Q: What does DFT (LDA) give for MgZnAl4O8 in Amm2 (remark: doubtful: it includes the strain energy of another functional's geometry)?
A: The energy of mixing from MgAl2O4 and ZnAl2O4 in the Cmcm structure is -0.265 meV/atom.